{"compound": "aqueous [VO(C6H4O2)(OH)2]⁻ ion", "system": "square pyramidal, singlet, ligand bound by 2 phenolic O; ligand, in any protonation state: catecholate", "method": "B3LYP-D4/C-PCM with 12 explicit outer waters", "mean V–OAr bond length [Å]": 1.953, "V–oxo bond length (avg.) [Å]": 1.589, "mean vanadium–oxygen distance for coordinated OH⁻ [Å]": 1.834, "number of hydrogen bonds donated to outer-sphere water molecules": 1, "total number of HBs accepted from the outer solvating waters": 5}